First-principles data

ZrAuIn (F-43m), at 300 K by DFT-r2SCAN -> size of cubic forces relative to harmonic forces in per cent for classical thermal motion 15, percentage contribution of four-phonon processes to the scattering of heat-carrying phonons 6, percentage of lattice thermal conductivity from wave-like tunnelling 0.00
tetragonal V3B2 (#127), at 300 K by DFT-r2SCAN -> size of cubic forces relative to harmonic forces in per cent for classical thermal motion 10, percentage contribution of four-phonon processes to the scattering of heat-carrying phonons 1, percentage of lattice thermal conductivity from wave-like tunnelling 0.00
GaSiO3 (P-31m), holes by HSE06 + SOC -> thermoelectric power (TEP) at 900 K with doping of 1e+18 per cubic centimetre 651 uV/K, thermoelectric power (TEP) at 900 K with doping of 1e+19 per cubic centimetre 454 uV/K, thermoelectric power (TEP) at 900 K with doping of 1e+20 per cubic centimetre 267 uV/K, thermoelectric power (TEP) at 900 K with doping of 1e+21 per cubic centimetre 134 uV/K
tetragonal Ba4SbPO (#107) by r²SCAN + SOC (remark: The undoped crystal's own electrons and holes change the coefficient by 10 μV/K or more up to 10¹⁸ per cm³ at 900 K, and the second set's often at heavier doping and lower temperature too. Those values hang on the gap, and on giving electrons and holes the same relaxation time. r2SCAN usually makes a gap too narrow. HSE06 gives these bands a gap of 1.07 eV) -> intrinsic σ/τ at 600 K 0.00096 ×10¹⁸ per Ω m s, intrinsic σ/τ at 900 K 0.025 ×10¹⁸ per Ω m s
omega-phase zirconium, at 600 K by DFT-r2SCAN -> size of cubic forces relative to harmonic forces in per cent for classical thermal motion 18, percentage contribution of four-phonon processes to the scattering of heat-carrying phonons 15, percentage of lattice thermal conductivity from wave-like tunnelling 2
MgZnGeO4 (P4122) by DFT-r2SCAN -> magnesium phonon band centre 349 1/cm, zinc phonon band centre 184 1/cm, germanium phonon band centre 295 1/cm, oxygen phonon band centre 474 1/cm
monoclinic TmP5 (thulium pentaphosphide) (#11), positive charge carriers (holes) by r²SCAN + SOC (remark: The undoped crystal's own electrons and holes change the coefficient by 10 μV/K or more up to 10¹⁹ per cm³ at 600 K and up to 10²⁰ at 900 K, and the second set's often at heavier doping and lower temperature too. Those values, of which some even have their sign reversed, hang on the gap, and on giving electrons and holes the same relaxation time. r2SCAN usually makes a gap too narrow. In the DFT code and without spin-orbit coupling, HSE06 gives these bands a gap of 0.69 eV) -> thermoelectric power (TEP) at 900 K with doping of 1e+18 per cubic centimetre -105 uV/K, thermoelectric power (TEP) at 900 K with doping of 1e+19 per cubic centimetre 12 uV/K, thermoelectric power (TEP) at 900 K with doping of 1e+20 per cubic centimetre 240 uV/K, thermoelectric power (TEP) at 900 K with doping of 1e+21 per cubic centimetre 124 uV/K
tetragonal Li2SrGeS4 (#121), inner-shell 2p3/2 electrons of S atoms by DFT-HSE06 -> E_B referred to the valence-band maximum (VBM) 160.01 eV
rhombohedral CuPt3O8 (#166) by r²SCAN+rVV10 -> mean force-constant self-term for Cu 226 N/m, mean force-constant self-term for Pt 702 N/m, mean force-constant self-term for O 248 N/m
orthorhombic Ba3Pd2Zn2 (#71) by DFT-r2SCAN -> v_F,rms 0.39 ×10⁶ m/s, ω_log 7.4 meV, Allen–Dynes root-mean-square phonon frequency ω_2 9.2 meV, Eliashberg function moment 2∫ω α²F(ω) dω 42 meV², energy below which phonons contribute 50% of the EPC constant λ 7.2 meV, high-energy cut-off of the phonon spectrum 19 meV
orthorhombic BaLaGaO4 (#19) by DFT-r2SCAN (remark: signs depend on the cell's orientation) -> second-harmonic generation coefficient d14 -0.72 pm/V
monoclinic TeSe2 (#4), electron carriers by HSE06 + SOC -> thermoelectric power (TEP) at room temperature with doping of 1e+18 per cubic centimetre -495 uV/K, thermoelectric power (TEP) at room temperature with doping of 1e+19 per cubic centimetre -304 uV/K, thermoelectric power (TEP) at room temperature with doping of 1e+20 per cubic centimetre -144 uV/K, thermoelectric power (TEP) at room temperature with doping of 1e+21 per cubic centimetre -47 uV/K
tetragonal Cu2CrS4 (#111) by r²SCAN+rVV10 -> highest phonon frequency ω_max 491 1/cm, highest zone-center longitudinal optical phonon frequency 491 1/cm, first moment of the normalized phonon density of states 249 1/cm, Debye temperature from the mean phonon frequency 477 K, maximum phonon gap width Δω_max 86 1/cm, zero-point energy 46.2 meV/atom
Ag5VS4F2 (Amm2) by HSE06 + SOC -> undoped Seebeck coefficient α at 600 K (scattering rate ∝ DOS) -479 uV/K, undoped Seebeck coefficient α at 900 K (scattering rate ∝ DOS) -320 uV/K
orthorhombic Ba2SrCaSb2O (#71) by r²SCAN+rVV10 and r²SCAN -> α_e 0.986, e⁻ polaron binding energy 23 meV, electron-polaron mass m_pol 0.23 m0, hole Fröhlich parameter α_h 1.22, hole polaron binding energy 28 meV, polaron mass for holes 0.32 m0
SbB2O4F (P32) by DFT-r2SCAN -> antimony phonon band centre 150 1/cm, boron phonon band centre 850 1/cm, oxygen phonon band centre 555 1/cm, fluorine phonon band centre 341 1/cm